DFT results

Compound, System, Method, Remark, Diffusion barrier of the Ru vacancy along [21̄1̄0] [eV], Diffusion barrier of the Ru vacancy along [011̄0] [eV], Migration energy of the Ru self-interstitial atom (SIA) in the [21̄1̄0] direction [eV], Migration energy of the Ru self-interstitial atom (SIA) in the [011̄0] direction [eV]
Ru self-diffusion along the coincidence interface of Ru(0001) with Ti-terminated TiN(111), "16:13 supercell match, relative rotation 13.9°, with the strain (0.3% and 0.3%) applied to TiN", GGA-PBEsol, the same calculation in r2SCAN missed its lab check; an idealized interface, 2.38, 2.38, 1.52, 1.52